First-principles data

- NbMoO5 [P4/n], on the lattice of VMoO5: AM05 density of states within about 0.4 eV of the Fermi level 0.358 states/eV per atom